We ran DFT-r2SCAN on a neutral Mn vacancy in MnCo7 [Fm-3m] and found that its vacancy-induced change in total magnetic moment is -2.41 Bohr magnetons.
When Mn6Fe7 [R-3m] is calculated with DFT-r2SCAN, the magnetic moment is 0.00 μB/atom.